First-principles data

MgCd4O5 in I4/m, (001) surface, 6.9 Å film by HSE12 => calculated lowest direct bandgap 2.399 eV
TiMo₆Al in C2/m, neutral molybdenum vacancy (VMo) (next to 1 Al, 10 Mo and 3 Ti), simulation box of 24 atoms by r2SCAN+D3(BJ)-ATM => DOS within ~0.4 eV of E_F 0.804 states/eV per atom
Hf₄Zr₂CN₅ (010) in C2/m, 9.6-Å-thick slab by DFT-PBEsol => vacuum work function 3.10 eV
Hf4NbC2N3 in Cm, (010) surface, 4.5 Å film by PET-MAD-S 1.6 (machine-learned potential) => surface energy 1.75 J/m^2
InAl₄BAs₆ in P3m1, tin replacing arsenic (SnAs) (site 4 of 6), 1 in every 24 substituted by PBE0-1/3 (remark: doubtful) => total spin moment m_s of the cell 0.500 μB, max. atomic spin moment m_s 0.032 μB
WPd3Cu2 in P4/mmm, (110) surface, 7.8 Å film by r2SCAN+SOC (remark: doubtful: it includes the strain energy of another functional's geometry) => surface energy 2.05 J/m^2
KFeMo₂O₈ in P-3, neutral iron-on-molybdenum antisite defect (FeMo), simulation box of 36 atoms by DFT-PBEsol => total spin moment m_s of the cell 17 μB, max. atomic spin moment m_s 3.749 μB
TlPbBr₃ in Cmcm by r2SCAN+rVV10 => orientationally averaged effective hole mass (harmonic average) 0.780 m_0